First-principles data

| crystal | space group | system | theory | remark | result |
|---|---|---|---|---|---|
| hydrogen interstitial defect in a-In-Ga-O, In/Ga = 1/1 | - | 180-atom supercell, sample 5 | HISS | a learned potential made the glass; the activation energy is too high, to judge by measurements; the highest saddle's energy is only estimated | long-range migration barrier from the lowest-energy site, charge state +1 1.61 eV |
| CuAu-ordered GaAlAs2 | P-4m2 | Mo on Al's site, an ordered alloy, with the pure elements as reservoirs | rev-vdW-DF2 with HSE06 band edges | not checked against measurements | midgap formation energy 3.26 eV; energetically most favorable charge state, Fermi level halfway between VBM and CBM 0.00 e |
| the gas-phase dissociative ionization e⁻ + Al(NMe2)2 → Al(NMe2) + NMe2⁺ + 2 e⁻ | - | - | ωB97M-V//ωB97X-D3(BJ) | not checked against measurements; a ground state's spin is unsure; the ion is taken intact, though it has a lower isomer | thermodynamic threshold energy at 0 K 10.62 eV |
| self-trapped holes (peroxide, charge state +2) in amorphous In-Ga-O (In:Ga = 3:1) | - | charge +2, as a peroxide ion, with O bonded to Ga at 1.91 Å, In at 2.27 Å, and O bonded to In at 2.17 Å, In at 2.20 Å | r²SCAN | a learned potential made the glass | d(O–O) 1.480 Å; highest local vibrational mode frequency of the defect (harmonic, frozen host) 875 cm^-1; Bader charge averaged over those O atoms -0.70 e |
| clean CoSi2(111) surface with Si–Co–Si trilayer termination | - | F atom (bonded to Si of the surface; one of 2 alike) of reacted F2 (split into 2 × F (on Si)), at a coverage of 0.91/nm² | RPBE ΔSCF on r²SCAN+rVV10 geometries | not checked against measurements; other products may be lower | F 1s core-electron binding energy shift (ΔCEBE) from F-bound F in F2 vapor, vacuum-referenced by adding the adsorbate-free surface's work function -6.85 eV |
| gaseous AlH(SMe)⁻ | - | singlet, anion of: hydrido(methanethiolato)aluminium | ωB97X-D3(BJ) | - | aluminum–hydrogen distance (centre to ligand) 1.682 Å; Al-S internuclear distance 2.291 Å; H–Al–S angle 91 ° |
| Cl_Ni defect at the Σ9 (221)[1-10] symmetric tilt GB in CsCl-type NiAl | - | boundary loaded with 1.35 solute atoms per nm² | r²SCAN | not checked against measurements; a lower structure may exist | segregation energy from the same sort of site in bulk NiAl (negative if bound) at the most stable site -1.26 eV |
| excess Zn atom in non-crystalline Ta4N5 | - | optimized from starting points in the largest free-volume pockets, avg. over sites | r²SCAN | a learned potential made the glass | Zn Bader charge at the local minimum 0.47 e; QTAIM atomic volume of Zn at the equilibrium position 12.8 Å^3; μ(Zn) at the equilibrium site 0.0 μ_B; minimum interatomic distance to Zn at its resting site 2.02 Å |
| Zr4Al3 | P6/mmm | Zr vacancy, site of multiplicity 2 and symmetry -6m2 | PBEsol + dilute-defect thermodynamics with r²SCAN vibrations | the same calculation in r2SCAN missed its lab check on diffusion in compounds | base-10 logarithm of the equilibrium number of defects per lattice site at 400 °C in the stoichiometric compound -26.7; base-10 logarithm of the equilibrium number of defects per lattice site at 400 °C in off-stoichiometric material with 0.2 at.% excess aluminum -23.8; base-10 logarithm of the equilibrium number of defects per lattice site at 400 °C in off-stoichiometric material with 0.2 at.% excess zirconium -29.7 |
| beta-silicon nitride | P6_3/m | interstitial rhodium, total magnetization (μB): 1 for q = -2, 0 for q = -3 | r²SCAN | one charge is never the lowest (negative U); the same atoms are lower as another defect; such barriers missed their lab check, and real ones can be far lower | classical thermal barrier for electron capture from the 1D configuration-coordinate model, starting charge state -2 0.00 eV; activation barrier for capture of an electron at charge -2, Marcus model 0.01 eV; Marcus-theory energy barrier to hole capture, initial charge -3 1.73 eV |
| the reaction Al(C2H5)Cl* → AlCl* + C2H5* on Al-terminated θ-CuAl2(001) | - | - | harmonic transition-state theory on rev-vdW-DF2 | this method missed its lab check on barriers | log10 of the forward rate constant in s⁻¹ at 200 °C 6.9; log10 of the forward rate constant in s⁻¹ at 300 °C 8.0; log10 of the forward rate constant in s⁻¹ at 400 °C 8.7; log10 of the reverse rate coefficient in s⁻¹ per surface site at 300 °C, for unit coverages of the reacting species 10.0 |
| m-zirconia | - | interstitial boron | r²SCAN with HSE06 band edges | a lower state may be missing; the host's gap may be too narrow | (+3/+1) defect level above the top of the valence band 3.81 eV; (+3/+1) defect level below the bottom of the conduction band 1.40 eV; (+1/-1) defect level above the top of the valence band 4.67 eV; (+1/-1) defect level below the bottom of the conduction band 0.54 eV |
| amorphous Al2O3 with 7.2 OH per nm² | - | reaction [CH3S]* + MoO2Cl2 → Cl* + [CH3S]MoO2Cl at a full inhibitor layer of methanethiol (bound by MeSH + OH* → CH3S* + H2O; 4.5 per nm²), less one molecule per cell,, 1.11 nm² cell | r²SCAN+rVV10 | not checked against measurements; one patch of a glass that a learned potential made; the slab has a lower form | transition-state level, with the zero of energy at the separated reactants -0.39 eV; Ea from the adsorbed state 0.98 eV; ΔEr for forming the adsorbed products from the non-interacting reactants -1.14 eV; overall energy change of reaction from isolated reactants to isolated products -0.33 eV |
| He + Ni system (two neutral atoms in free space) | - | b = 0 trajectory on the lowest electronic state found, as a function of relative translational energy | scalar-relativistic r²SCAN | not checked against measurements | closest-approach distance at 1 eV 1.439 Å; closest-approach distance at 3 eV 1.169 Å; closest-approach distance at 10 eV 0.944 Å; closest-approach distance at 30 eV 0.745 Å; closest-approach distance at 100 eV 0.527 Å; closest-approach distance at 300 eV 0.3615 Å |
| In2O3 (space group Ia-3) with 4.17% of the O atoms replaced by F (1.9×10²¹ cm⁻³) | - | neutral dopants arranged periodically, fixed undoped r2SCAN cell, without spin-orbit interaction | LAK on r²SCAN geometries | the same calculation in HSE06 missed its lab check | theoretical shift in band-gap energy when the undoped host is given as many electrons, balanced by a uniform positive background charge -0.014 eV; increase in the optical gap ΔEg,opt (undoped host, equal electron density in jellium) 1.671 eV; m*e,opt of the undoped host at matched carrier density with jellium compensation 0.462 m_0; bare plasma frequency ωp of the dopant-free host with equally many electrons in jellium 2.39 eV |
| Cl substituting for Ni at the metastable form of the coincidence interface of Si-terminated NiSi2(111) with O-terminated α-quartz SiO2(0001) | - | substituting on the most open Ni site, one solute atom per 0.88 nm², matched at 7:4 surface cells, rotated by 19.1°, SiO2 strained by 2.4% and 2.4% | r²SCAN | not checked against measurements; an idealized interface, with no sites tried inside the SiO2; the partner has distorted; the clean interface may be only metastable; it has split into two defects; the solute relaxes over 1 Å off that site | ΔE_seg from a substitutional site in bulk NiSi2 (negative = attractive) -6.51 eV |